Calculated properties

| Formula | Theory | Al-F separation at the saddle point for the dissociating bond [Å] | Imaginary frequency of the transition state (magnitude, rigid slab) [cm⁻¹] | Q_ads^TS (Bader, net) [e] | Change in forward activation energy on including zero-point energy [eV] |
|---|---|---|---|---|---|
| Al–F bond cleavage in adsorbed Al(CH3CH(CH2)CH3)F to give adsorbed Al(CH3CH(CH2)CH3) and F on Al/Rh-terminated RhAl(110) | rev-vdW-DF2 | 2.60 | 121 | 0.16 | -0.01 |